Computed values

TiFeNiRh intermetallic (space group No. 47)
functional: r2SCAN meta-GGA
ΔH_f: -0.45 eV per atom

Pd8CuAl2 intermetallic (space group No. 12)
functional: r2SCAN meta-GGA
remark: metallic, and in good metals electrons carry most of the heat
bulk modulus divided by modulus of rigidity: 3.52
longitudinal speed of sound: 4.84 km/s
shear wave velocity: 2.20 km/s
Debye velocity: 2.48 km/s
T_D: 303 K
glass limit of κ_lat: 0.87 W/(m K)

rubidium thallium plutonium fluoride (RbTl2PuF6) (space group No. 14)
functional: r2SCAN meta-GGA
J_s: 0.27 T

Ca3SiO4Cl2 (space group No. 14)
functional: r2SCAN meta-GGA
electric field gradient V_zz at Si: 1.47 ×10²¹ V/m²
η of the EFG at Si: 0.28

C3H6P2O3 (space group No. 31)
functional: r2SCAN+rVV10
electron band mass: 2.60 mₑ

TaBr2Cl2 (space group No. 71)
functional: r2SCAN+rVV10
m_h* (∥ a): 10 mₑ

zirconium nickel copper silicide (Zr2NiCu3Si4) (space group No. 115)
functional: r2SCAN meta-GGA
distance between the nearest copper and silicon atoms: 2.28 Å
distance between the nearest nickel and silicon atoms: 2.28 Å
Si–Si nearest-neighbor distance: 2.30 Å
distance between the nearest zirconium and silicon atoms: 2.88 Å

Sr2Pd3 (space group Immm)
functional: r2SCAN meta-GGA
Drude plasma frequency: 3.03 eV
root mean square (RMS) electron velocity on the Fermi surface: 5.02 ×10⁵ m/s
bulk resistivity × electron mean free path: 29.5 ×10⁻¹⁶ Ω m²
smallest intraband plasma frequency: 2.59 eV
largest principal value of ω_p: 3.24 eV
figure of merit ρλ along the optimal transport axis: 24.5 ×10⁻¹⁶ Ω m²